Simulation summary

crystal; symmetry; case; functional; remark; result
hcp lutecium; -; at a pressure of 6 GPa; GGA-PBEsol; -; "density of states within about 0.2 eV of the Fermi level 1.549 states/eV per atom; Drude plasma energy (mean over directions) 4.891 eV; Drude plasma energy (in the basal plane) 4.183 eV; Drude plasma energy (along c) 6.065 eV; resistivity times mean free path, ρλ (mean over directions) 8.431 10⁻¹⁶ Ω m²; resistivity times mean free path, ρλ (in the basal plane) 11.66 10⁻¹⁶ Ω m²"
TiZrCu; I4mm; in the HfZrCu lattice; GGA-PBE; -; "density of states within about 0.2 eV of the Fermi level 0.700 states/eV per atom; mean Fermi velocity 3.006 10⁵ m/s"
Fe2SiP; Pmc2_1; ferromagnetic order; GGA-PBEsol; -; "density of states within about 0.2 eV of the Fermi level 0.729 states/eV per atom; spin polarisation near the Fermi level -45.63 %; largest spin moment on one atom 0.723 μB"
TaBSn2; P3m1; -; r²SCAN; -; "density of states within about 0.2 eV of the Fermi level 0.183 states/eV per atom; mean Fermi velocity 3.087 10⁵ m/s"
TaReTe4; P-6m2; -; optB88-vdW; -; "density of states within about 0.2 eV of the Fermi level 0.810 states/eV per atom; shear modulus (Hill average) 18.53 GPa; Young's modulus (Hill average) 47.68 GPa; elastic constant C11 96.69 GPa; elastic constant C12 52.95 GPa; elastic constant C13 7.65 GPa"
Zr2MoNb2N5; R3m; -; GGA-PBEsol; doubtful; density of states within about 0.2 eV of the Fermi level 0.473 states/eV per atom
Cs2MnFeS4; Imm2; -; optB88-vdW; "not the ground state; doubtful"; "density of states within about 0.2 eV of the Fermi level 0.309 states/eV per atom; spin polarisation near the Fermi level 4.62 %"
VNbO4; Cmmm; -; GGA-PBE; -; "density of states within about 0.2 eV of the Fermi level 0.561 states/eV per atom; spin polarisation near the Fermi level 84.56 %; largest spin moment on one atom 1.600 μB"
CSi7; Cm; (001) plane strained biaxially by -0.75%; GGA-PBEsol; -; "density of states within about 0.2 eV of the Fermi level 0.073 states/eV per atom; energy relative to the unstrained cell 1.308 meV/atom; mean in-plane stress, positive in tension -1.603 GPa"
Zr3Fe4Sb2; P-62m; at 1.5 GPa; GGA-PBEsol; -; density of states within about 0.2 eV of the Fermi level 0.812 states/eV per atom
TiPdGe; P-62m; -3% uniaxial strain along [11-20]; AM05; -; density of states within about 0.2 eV of the Fermi level 0.511 states/eV per atom
PtNiGe2; Pmn2_1; ε_[010] = -2%, uniaxial; GGA-PBEsol; -; "density of states within about 0.2 eV of the Fermi level 0.341 states/eV per atom; energy relative to the unstrained cell 2.483 meV/atom; uniaxial stress, positive in tension -2.511 GPa"
Ni3PdSi4; Pm; +2.4% strain along the [010] axis, no transverse cell relaxation; GGA-PBEsol; -; "density of states within about 0.2 eV of the Fermi level 0.282 states/eV per atom; energy relative to the unstrained cell 5.029 meV/atom; uniaxial stress, positive in tension 5.588 GPa"
CaFe2ZrO6; R32; -; GGA-PBEsol; -; "density of states within about 0.2 eV of the Fermi level 0.503 states/eV per atom; spin polarisation near the Fermi level -66.53 %; largest spin moment on one atom 2.511 μB"
RbCl3; I4/mmm; -; GGA-PBEsol; -; "density of states within about 0.2 eV of the Fermi level 1.475 states/eV per atom; mean Fermi velocity 2.352 10⁵ m/s"
VSnTe4; P3m1; -; GGA-PBEsol; -; "density of states within about 0.2 eV of the Fermi level 0.756 states/eV per atom; spin polarisation near the Fermi level 52.09 %; largest spin moment on one atom 1.634 μB"
CuNiCl4; Cmmm; in the CuFeCl4 lattice; GGA-PBEsol; -; "density of states within about 0.2 eV of the Fermi level 0.578 states/eV per atom; spin polarisation near the Fermi level 66.63 %; largest spin moment on one atom 1.117 μB"
Ti5CN4; R-3m; -; GGA-PBE; -; density of states within about 0.2 eV of the Fermi level 0.399 states/eV per atom
Sc3LaB; Pm-3m; -; WC; -; "density of states within about 0.2 eV of the Fermi level 1.435 states/eV per atom; shear modulus (Hill average) 33.16 GPa; Young's modulus (Hill average) 85.29 GPa; elastic constant C11 132.4 GPa; elastic constant C12 33.44 GPa; elastic constant C44 25.24 GPa"
Co3Pt2Ni3; P-4m2; -; LDA; -; "density of states within about 0.2 eV of the Fermi level 1.324 states/eV per atom; spin polarisation near the Fermi level -55.49 %; largest spin moment on one atom 1.685 μB"
LaRh2B2C; I4/mmm; on the lattice of LaNi2B2C; r²SCAN; -; density of states within about 0.2 eV of the Fermi level 0.313 states/eV per atom
Ba3B; P6_3/mcm; -; PBE+D3(BJ); -; density of states within about 0.2 eV of the Fermi level 1.434 states/eV per atom
ordered Ni2In1.5Al1.5; P2/m; +2.4% strain along the [100] axis, no transverse cell relaxation; PW91; -; density of states within about 0.2 eV of the Fermi level 0.311 states/eV per atom
lutetium dihydride; Fm-3m; in the LaH2 lattice; r²SCAN; -; "density of states within about 0.2 eV of the Fermi level 0.242 states/eV per atom; mean Fermi velocity 6.511 10⁵ m/s; shear modulus (Hill average) 22.61 GPa; Young's modulus (Hill average) 37.39 GPa; elastic constant C11 53.14 GPa; elastic constant C12 -12.68 GPa"